Simulation summary

## interstitial H in amorphous In-W-Zn-O with an In:W:Zn atomic ratio of 3:1:2, realization no. 3 of the 155-atom cell, electron chemical potential at the CBM, atomic reference ½H2
HSE06 results
remark: a learned potential made the glass; not checked against measurements
E_f at the most stable site (q = +1): -0.81 eV
minimum E_form over sites (q = -1, non-hydride structures omitted at q = -1): 0.21 eV